{"compound": "PbVTeO₆", "space_group": "P3̄1c", "method": "r2SCAN meta-GGA", "separation of the two highest valence bands in the VBM spin channel [eV]": 0.00}
{"compound": "lithium manganese oxide (Li₄Mn₅O₁₀)", "space_group": "P1̄", "method": "r²SCAN+U", "separation of the two highest valence bands in the VBM spin channel [eV]": 0.05}
{"compound": "Cu₂VO₄(OH)", "space_group": "P2₁2₁2₁", "method": "r2SCAN meta-GGA", "separation of the two highest valence bands in the VBM spin channel [eV]": 0.00}
{"compound": "NiGaRhO4", "space_group": "P4122", "method": "r²SCAN+U", "separation of the two highest valence bands in the VBM spin channel [eV]": 0.06}
{"compound": "Ca₂OsIO₆", "space_group": "C2/m", "method": "r2SCAN meta-GGA", "separation of the two highest valence bands in the VBM spin channel [eV]": 0.76}
{"compound": "SrVSeO₆", "space_group": "P3̄1c", "method": "r2SCAN meta-GGA", "separation of the two highest valence bands in the VBM spin channel [eV]": 0.00}
{"compound": "6H-Ba₃SmRu₂O₉", "method": "r2SCAN meta-GGA", "separation of the two highest valence bands in the VBM spin channel [eV]": 0.00}
{"compound": "strontium lutetium tungsten oxide (Sr₂LuWO₆)", "space_group": "C2/m", "method": "r²SCAN+U", "separation of the two highest valence bands in the VBM spin channel [eV]": 2.18}